At the r2SCAN, under hydrostatic pressure level, CaAl2O4 (space group Cmcm) shows a hydrostatic bulk modulus of 199 GPa.